r²SCAN gives La6Ag2Au in P-3m1, #164 a width of the hyperbolic region of 0.00 eV and an average interband dielectric loss factor ε″ over the 800–2500 nm band of 44. r²SCAN gives Sc4GeSiC2 in P-6m2, #187 a width of the hyperbolic region of 0.69 eV and an average interband dielectric loss factor ε″ over the 800–2500 nm band of 6.9. r²SCAN gives Zr3Fe2Zn3 in P-62m, #189 a width of the hyperbolic region of 0.00 eV and an average interband dielectric loss factor ε″ over the 800–2500 nm band of 45. r²SCAN predicts that La6ZnGe in I4/mmm, #139 has a width of the hyperbolic region of 0.00 eV and an average interband dielectric loss factor ε″ over the 800–2500 nm band of 61. r²SCAN gives MgGa4Al3 in Pmma, #51 a width of the hyperbolic region of 0.00 eV and an average interband dielectric loss factor ε″ over the 800–2500 nm band of 112. r²SCAN gives Sr2Pd4AuAs3 in P-4m2, #115 a width of the hyperbolic region of 0.00 eV and an average interband dielectric loss factor ε″ over the 800–2500 nm band of 25. r²SCAN gives Ta2NbW3Mo6 in Immm a width of the hyperbolic region of 0.00 eV and an average interband dielectric loss factor ε″ over the 800–2500 nm band of 34. r²SCAN predicts that YNiCu11 in C2/m, #12 has a width of the hyperbolic region of 0.00 eV and an average interband dielectric loss factor ε″ over the 800–2500 nm band of 52. r²SCAN gives ScPtZn3 in P21/m, #11 a width of the hyperbolic region of 0.00 eV and an average interband dielectric loss factor ε″ over the 800–2500 nm band of 40. r²SCAN gives BaSrCa2Cu in P4/mmm, #123 a width of the hyperbolic region of 0.00 eV and an average interband dielectric loss factor ε″ over the 800–2500 nm band of 26. r²SCAN predicts that Hf8C4ON3 in R-3m, #166 has a width of the hyperbolic region of 0.00 eV and an average interband dielectric loss factor ε″ over the 800–2500 nm band of 21. r²SCAN predicts that Zr8In in I4/mmm, #139 has a width of the hyperbolic region of 0.00 eV and an average interband dielectric loss factor ε″ over the 800–2500 nm band of 58. r²SCAN gives Pd2Ag2Ga7 in C2/m, #12 a width of the hyperbolic region of 0.00 eV and an average interband dielectric loss factor ε″ over the 800–2500 nm band of 65. r²SCAN gives Sr3ScNb2O9 in P-3m1, #164 a width of the hyperbolic region of 0.03 eV and an average interband dielectric loss factor ε″ over the 800–2500 nm band of 0.26. r²SCAN predicts that La5Au4Ga in P4/mmm has a width of the hyperbolic region of 0.00 eV and an average interband dielectric loss factor ε″ over the 800–2500 nm band of 35. r²SCAN gives Ti3RhC in Cmcm, #63 a width of the hyperbolic region of 0.00 eV and an average interband dielectric loss factor ε″ over the 800–2500 nm band of 42. r²SCAN predicts that Cu2Ge in P4/nmm, #129 has a width of the hyperbolic region of 0.00 eV and an average interband dielectric loss factor ε″ over the 800–2500 nm band of 32. r²SCAN gives La2Pd4Sn3 in Cmce a width of the hyperbolic region of 0.00 eV and an average interband dielectric loss factor ε″ over the 800–2500 nm band of 39. r²SCAN predicts that Zr5CuAl2 in Pbam, #55 has a width of the hyperbolic region of 0.00 eV and an average interband dielectric loss factor ε″ over the 800–2500 nm band of 43. r²SCAN predicts that Sr3Au3Ge2 in Cmcm, #63 has a width of the hyperbolic region of 0.00 eV and an average interband dielectric loss factor ε″ over the 800–2500 nm band of 30. r²SCAN predicts that BaMg3Zn in P63/mmc, #194 has a width of the hyperbolic region of 0.00 eV and an average interband dielectric loss factor ε″ over the 800–2500 nm band of 35. r²SCAN predicts that CaPdGa4 in Cmcm, #63 has a width of the hyperbolic region of 0.00 eV and an average interband dielectric loss factor ε″ over the 800–2500 nm band of 50. r2SCAN+rVV10 gives La2SnBi5 in Cmmm, #65 a width of the hyperbolic region of 0.00 eV and an average interband dielectric loss factor ε″ over the 800–2500 nm band of 49. r²SCAN predicts that Pt2Te in P63/mmc, #194 has a width of the hyperbolic region of 0.00 eV and an average interband dielectric loss factor ε″ over the 800–2500 nm band of 37.